Simulation summary

Calculations on CH3CH2OH(ads) → CH3CH2O(ads) + H(ads) on Mo(110) at a F precoverage of 10.7 nm⁻² (1.12 nm² surface supercell) with harmonic transition-state theory on optB88-vdW//rev-vdW-DF2 (remark: the same calculation in rev-vdW-DF2 missed its lab check on clean surfaces' barriers; the layer has a lower arrangement that the search missed; the barrier may be too high, as the path starts above the reactants' lowest state; any barrier to entering the layer is left out) yield a log10 of the reaction probability per collision from the gas (300 °C, if the layer doesn't block it) of 0.0.